## Mo3WS8 (Pmm2), +1% isotropic strain within the (010) plane
rSCAN results
theoretical energy band gap: 0.79 eV